## amorphous Al0.7Ti0.3O1.65 on AlGaAs2
r2SCAN meta-GGA results
remark: a learned potential made the glass; this method failed its lab check
insulator density: 3.057 g/cm³
insulator's optical permittivity: 3.242

## a-Hf0.7Y0.3O1.35N0.34 on GaN
r2SCAN meta-GGA results
remark: a learned potential made the glass
insulator density: 7.996 g/cm³
insulator's optical permittivity: 4.501

## a-NdTaO4 on GaN
r2SCAN meta-GGA results
remark: a learned potential made the glass
insulator density: 7.348 g/cm³
insulator's optical permittivity: 4.056

## a-Al2Hf2O7 on SiGe
r2SCAN meta-GGA results
remark: a learned potential made the glass; this method failed its lab check
insulator density: 6.537 g/cm³
insulator's optical permittivity: 3.517

## a-Y0.9B0.1O1.5 on 4H-SiC
r2SCAN meta-GGA results
remark: a learned potential made the glass
insulator density: 4.816 g/cm³
insulator's optical permittivity: 3.675

## a-BeHfO3 on 4H-SiC
r2SCAN meta-GGA results
remark: a learned potential made the glass
insulator density: 7.036 g/cm³
insulator's optical permittivity: 3.651

## a-Hf0.6Ga0.4O1.1N0.47 on 4H-SiC
r2SCAN meta-GGA results
remark: a learned potential made the glass
insulator density: 7.846 g/cm³
insulator's optical permittivity: 4.550

## a-In2O3 on MoS2 monolayer
r2SCAN meta-GGA results
remark: a learned potential made the glass; this method failed its lab check
insulator density: 6.756 g/cm³
insulator's optical permittivity: 4.664

## a-Ga0.6La0.4O1.5 on 4H-SiC
r2SCAN meta-GGA results
remark: a learned potential made the glass
insulator density: 5.375 g/cm³
insulator's optical permittivity: 3.590

## a-Ti0.6Al0.4O1.8 on Ge
r2SCAN meta-GGA results
remark: a learned potential made the glass; this method failed its lab check
insulator density: 3.137 g/cm³
insulator's optical permittivity: 3.793

## a-In0.6Hf0.4O1.7 on GaN
r2SCAN meta-GGA results
remark: a learned potential made the glass
insulator density: 7.683 g/cm³
insulator's optical permittivity: 4.185

## amorphous Si2Y2O7 on 4H-SiC
r2SCAN meta-GGA results
remark: a learned potential made the glass
insulator density: 3.715 g/cm³
insulator's optical permittivity: 2.924